Simulation summary

Crystal; Space group; System; Functional; Remark; Surface energy per unit area [J/m^2]
Ba3P6O6N8; P-3, No. 147; (0001) facet; r²SCAN; -; 0.89
YMgAg; P-62m, No. 189; (21-30) facet; r²SCAN; -; 1.10
CdAl4As4S; R3m, No. 160; (11-23) facet; r²SCAN; may be polar; 0.89
Mg2In7; C2/m, No. 12; (11-2) facet; r²SCAN; -; 0.43